First-principles data

1. ScIn$_2$AlN$_4$ [No. 160], +2% biaxial strain in the (0001) plane, other dimensions held: WC calculated E$_{gap}$ 1.41 eV
2. CsCaLaI6 [P312]: r²SCAN (remark: without LO-TO splitting) highest Γ-point phonon frequency 181 cm⁻¹
3. beta-cristobalite SiO$_2$ [No. 122], +3.6% shear strain between [110] and [001]: HSE06 calculated E$_{gap}$ 7.65 eV; vs experiment: unstrained SiO2 (phase not stated): band gap 9.0 eV (300 K)
4. MgAgCl$_3$ [No. 162]: PET-MAD-S 1.6 (machine-learned potential) softest optical mode frequency at q = 0 (negative if unstable) 36.59 cm⁻¹
5. RbLiMg3O4 [Cm]: LAK conduction-band effective mass 0.40 m₀
6. In2Al3Sb5 [R-3m]: r2SCAN+SOC (remark: doubtful: it includes the strain energy of another functional's geometry) formation energy per atom 0.00 eV/atom
7. HgGaAlTe$_3$Se [No. 1]: r²SCAN average volume per atom 31.2 A^3/atom
8. V$_2$RhGa [No. 123]: HSE06 density of states within about 0.2 eV of the Fermi energy 0.728 states/eV per atom
9. rutile SnO$_2$ [No. 136], +0.8% uniaxial strain along [110]: PET-OMat-S (machine-learned potential) strain energy per atom 0.734 meV/atom, longitudinal stress in uniaxial tension (+) or compression (−) 2.316 GPa
10. K$_3$BiSe$_4$ [No. 65]: PBEsol shear modulus (VRH average) 9.60 GPa, Young's modulus E in the Hill approximation 25.27 GPa, Poisson's ratio (Voigt–Reuss–Hill average) 0.316, polycrystalline longitudinal elastic wave velocity v$_l$ 2.855 km/s, polycrystalline transverse sound velocity 1.479 km/s, Debye temperature Θ$_D$ from the average sound velocity 158.0 K
11. HgZn$_3$S$_3$Te [No. 156]: LDA average volume per atom 22.2 A^3/atom
12. Cu$_2$CaCl$_4$ [No. 111]: r²SCAN conduction-band effective mass 0.39 m₀
13. W4Nb3Mo [Cm], +1.5% biaxial strain in the (001) plane: rev-vdW-DF2 density of states within about 0.2 eV of the Fermi energy 0.497 states/eV per atom
14. GaGeP [No. 156], +3% shear strain between [0001] and [11-20]: r2SCAN+D3(BJ) calculated E$_{gap}$ 0.96 eV
15. full-Heusler ScPd$_2$Sn, +3% uniaxial strain along [001]: r²SCAN ab-plane ρ × λ 14.34 10⁻¹⁶ Ω m², c-axis resistivity scaling figure of merit (ρ$_{0λ}$) 13.57 10⁻¹⁶ Ω m², strain energy per atom 1.877 meV/atom, longitudinal stress in uniaxial tension (+) or compression (−) 1.125 GPa
16. CoPt$_2$Pd$_2$ [No. 107], on the lattice of CoPt2Ni2: r²SCAN (remark: doubtful; without LO-TO splitting) highest Γ-point phonon frequency 310 cm⁻¹
17. SrLaAg$_2$Bi$_2$ [No. 164]: HSE06 formation energy per atom -0.71 eV/atom
18. La2Ag4ZnIn3 [Amm2]: PET-OMAD-S (machine-learned potential) formation energy per atom -0.28 eV/atom
19. CaInN [No. 129], on the lattice of SrInN: PBEsol softest optical mode frequency at q = 0 (negative if unstable) 80.30 cm⁻¹
20. MgMoSe4 [P2/c]: LAK (remark: doubtful: it includes the strain energy of another functional's geometry) formation energy per atom -0.47 eV/atom
21. In$_2$Au$_2$Sn [No. 164]: mBEEF formation energy per atom -0.24 eV/atom
22. Be2SSe [I-42d]: r²SCAN unit-cell parameter a 5.020 Å, lattice constant c 10.03 Å, ρ 3.391 g/cc, ⟨d$_{NN}$⟩ 2.148 Å, min. Be–1NN distance 2.122 Å, maximum distance from Be to its first-shell neighbors 2.227 Å
23. K$_3$AuSeS [No. 161]: HSE06 calculated E$_{gap}$ 3.27 eV
24. WTi$_4$C$_5$ [No. 87]: PBEsol elastic stiffness constant C$_{33}$ 669.8 GPa, elastic stiffness constant C$_{44}$ 196.8 GPa, Poisson's ratio (Voigt–Reuss–Hill average) 0.201, polycrystalline longitudinal elastic wave velocity v$_l$ 9.017 km/s, polycrystalline transverse sound velocity 5.516 km/s, Debye temperature Θ$_D$ from the average sound velocity 844.5 K
25. VRhIn [No. 129]: r²SCAN average volume per atom 16.4 A^3/atom
26. Nd$_3$SrN [No. 221]: HSE06 magnetization M 2.35 μB per atom
27. Ba$_3$SrGe$_2$Se$_8$ [No. 6]: PBEsol calculated E$_{gap}$ 1.33 eV
28. Ca$_2$P [No. 141]: PBEsol formation energy per atom -0.86 eV/atom
29. TaPt$_2$ [No. 71]: MS-PBEl formation energy per atom -0.80 eV/atom
30. Zr$_2$As [No. 139], +2% uniaxial strain along [001]: PET-OMAD-S (machine-learned potential) softest optical mode frequency at q = 0 (negative if unstable) 97.92 cm⁻¹
31. MgZn$_3$O$_4$ [No. 156], +1.5% uniaxial strain along [0001]: r²SCAN unit-cell parameter a 3.234 Å, lattice constant c 10.52 Å, ρ 4.955 g/cc, ⟨d$_{NN}$⟩ 1.975 Å, min. Mg–1NN distance 1.962 Å, maximum distance from Mg to its first-shell neighbors 1.984 Å
32. NbW$_2$ [No. 227]: mBEEF density of states within about 0.2 eV of the Fermi energy 1.099 states/eV per atom